According to vdW-DF-C09, CrFCl₂ (Immm) (+2% biaxial strain in the (001) plane, other dimensions held) (remark: doubtful) has an electron effective mass of 0.94 m_e.

According to GGA-PBEsol, BeCdPb₂S₄ (P3m1) has an electron effective mass of 0.92 m_e.

At the vdW-DF-cx level, CH₃Cl₃Sn (Pnma) (at 1 GPa) shows an electron effective mass of 0.79 m_e.

According to GGA-PBEsol, VSe (Cmcm) (remark: doubtful: the gap is so narrow that the bands may be inverted) has an electron effective mass of 0.28 m_e.

According to PBEsol+D3, AgK₅O₂Se (P4/mmm) has an electron effective mass of 0.47 m_e.

At the HLE17 level, PbZrMg₂O₆ (R3) shows an electron effective mass of 0.77 m_e.

According to LDA, Ba3MgTa2S9 (P-3m1) (remark: doubtful: the gap is so narrow that the bands may be inverted) has an electron effective mass of 0.24 m_e.

According to r²SCAN, Al₇P₄Sb₃ (R3m) has an electron effective mass of 0.37 m_e.

According to r²SCAN+D3(BJ), In3Al3S2Te4 (Cm) has an electron effective mass of 0.45 m_e.

At the r²SCAN+rVV10 level, C₂H₇N₃O₂ (P1̄) (at 1 GPa) shows an electron effective mass of 2.95 m_e.

At the r²SCAN level, MnTiO₄ (P2₁/c) (+2% biaxial strain in the (001) plane, other dimensions held) (remark: doubtful) shows an electron effective mass of 0.62 m_e.

According to GGA-PBEsol, PbSb₂O₆ (P3̄1m) (+0.75% uniaxial strain along [1-100]) has an electron effective mass of 0.40 m_e.